{"formula": "Rb4SrBr6", "sg": "R-3c", "xc": "r²SCAN+rVV10", "electron effective mass m* [m_e]": 0.38}
{"formula": "InTbCaBr6", "sg": "#163", "xc": "r²SCAN+rVV10", "electron effective mass m* [m_e]": 1.20}
{"formula": "Cu2NiO3", "sg": "Pmmn", "xc": "r²SCAN+U", "electron effective mass m* [m_e]": 3.30}
{"formula": "Hf2MoO4(PO4)2", "sg": "Pbcn", "xc": "r2SCAN", "electron effective mass m* [m_e]": 3.70}
{"formula": "ErTlSe2", "sg": "#166", "xc": "r²SCAN+rVV10", "electron effective mass m* [m_e]": 0.84}
{"formula": "C15H12Cl2N2O3", "sg": "Cc", "xc": "r²SCAN+rVV10", "electron effective mass m* [m_e]": 2.10}
{"formula": "ReNiF6", "sg": "#2", "xc": "r²SCAN+U+rVV10", "electron effective mass m* [m_e]": 7.30}
{"formula": "Ga3O3N", "sg": "R-3m", "xc": "r2SCAN", "electron effective mass m* [m_e]": 0.25}
{"formula": "GeTe2", "sg": "#122", "xc": "r²SCAN+rVV10", "electron effective mass m* [m_e]": 0.38}
{"formula": "Ag2BaGeTeSe3", "sg": "#1", "xc": "r²SCAN+rVV10", "electron effective mass m* [m_e]": 0.47}
{"formula": "BaCuHgF6", "sg": "C2", "xc": "r2SCAN", "electron effective mass m* [m_e]": 16.00}
{"formula": "AcCs3As2O6", "sg": "#164", "xc": "r2SCAN", "electron effective mass m* [m_e]": 2.00}
{"formula": "double perovskite OsTbBa2O6", "xc": "r2SCAN", "electron effective mass m* [m_e]": 0.75}
{"formula": "C12H9BrCl3NO", "sg": "#2", "xc": "r²SCAN+rVV10", "electron effective mass m* [m_e]": 19.00}
{"formula": "LiHSO4", "sg": "#14", "xc": "r²SCAN+rVV10", "electron effective mass m* [m_e]": 0.61}
{"formula": "SrAl2Sb2O7", "sg": "R32", "xc": "r2SCAN", "electron effective mass m* [m_e]": 0.88}
{"formula": "Ca2NiTiO6", "sg": "R-3", "xc": "r²SCAN+U", "electron effective mass m* [m_e]": 0.57}
{"formula": "Ce2KBr6", "sg": "#12", "xc": "r²SCAN+U", "electron effective mass m* [m_e]": 11.00}
{"formula": "cubic Rb2TeBr6", "xc": "r²SCAN+rVV10", "electron effective mass m* [m_e]": 0.40}
{"formula": "RbK2Mn2F7", "sg": "I4/mmm", "xc": "r²SCAN+U", "electron effective mass m* [m_e]": 0.54}
{"formula": "InLiGe2O6", "sg": "#15", "xc": "r2SCAN", "electron effective mass m* [m_e]": 0.36}
{"formula": "InSrKAs2", "sg": "#12", "xc": "r²SCAN+rVV10", "electron effective mass m* [m_e]": 0.14}
{"formula": "CaTeO3", "sg": "#14", "xc": "r2SCAN", "electron effective mass m* [m_e]": 2.10}
{"formula": "CuHgInTe3", "sg": "Cm", "xc": "HSE06+SOC", "electron effective mass m* [m_e]": 0.05}
{"formula": "C11H11FN2O", "sg": "#4", "xc": "r²SCAN+rVV10", "electron effective mass m* [m_e]": 3.80}
{"formula": "BiFe2Nb2Sb", "sg": "#6", "xc": "r2SCAN", "electron effective mass m* [m_e]": 0.40}
{"formula": "SnAlAgS4", "sg": "#82", "xc": "r2SCAN", "electron effective mass m* [m_e]": 0.31}
{"formula": "C10H14O4", "sg": "#5", "xc": "r²SCAN+rVV10", "electron effective mass m* [m_e]": 5.30}
{"formula": "LiLaS2", "sg": "P21/c", "xc": "r2SCAN", "electron effective mass m* [m_e]": 0.91}
{"formula": "Ac2NdK3Te6", "sg": "#12", "xc": "r²SCAN+rVV10", "electron effective mass m* [m_e]": 0.51}
{"formula": "K2PbS2", "sg": "P21/c", "xc": "r²SCAN+rVV10", "electron effective mass m* [m_e]": 0.76}
{"formula": "MoLi2Na2O4", "sg": "#2", "xc": "r²SCAN+U", "electron effective mass m* [m_e]": 6.70}